Calculated properties

Calculations on zinc-blende SiGe in F-43m (+1.2% biaxial strain in the (110) plane) with HSE yield a calculated direct band gap of 1.851 eV.
With r²SCAN0, we obtain for TiZrPb2O6 in Fm-3m a calculated direct band gap of 5.037 eV.